DFT results

crystal	symmetry	case	method	remark	overall reaction energy per atom removed [eV]
unmodified anatase TiO<sub>2</sub>(101)	-	reaction Ti* + 4 CH3OH(g) → Ti vacancy holding 4 H + Ti(OCH3)4(g) at a top Ti atom (originally bonded to 5 O), lateral cell area of 1.55 nm²	RPBE//r²SCAN+rVV10	r2SCAN+rVV10 missed its lab check on which materials etch	-0.32
solid AlF<sub>3</sub>	R-3c	etch reaction AlF3(s) + Hacac(g) → AlF2(acac)(g) + HF(g)	RPBE//r²SCAN+rVV10	only r2SCAN+rVV10 has a lab check's verdict	0.92